Q: What does r2SCAN on r2SCAN+rVV10 geometries give for a surface Al atom (bonded to 3 O, and to N of the adsorbate; 0.4 Å above the adsorbate-free surface's top heavy atom) beside reacted trisilylamine (split into H8NSi3 (on Al and O) and H (on Al)) on bare α-Al2O3 (0001) substrate (surface coverage 0.73 nm⁻²) (remark: other products may be lower)?
A: The ground-state q_Bader(Al) is 2.47 e and the net Bader charge of the core-ionized aluminum atom, core-hole charge included is 2.90 e.